At the PBE+U level, gadolinium platinum boride (Gd2PtB10) [#55] shows a lattice constant a of 5.711 Å, a lattice parameter b of 11.41 Å and a length of lattice vector c of 4.189 Å.